a C dangling bond with three Si neighbors and an added S atom near the polar 4H-SiC/SiO<sub>2</sub> interface (4H-SiC(000-1) C-face/SiO<sub>2</sub>, interface no. 2, 0.9 Å on the semiconductor side) was studied in hybrid DFT (HSE06) (remark: one site in one model; a lower structure may be missing; its depth differs with its charge; this method missed its lab check), where its +1/0 trap level above the valence band edge of 4H-SiC equals 0.59 eV and its 0/-1 trap level above the valence band edge of 4H-SiC equals 2.11 eV.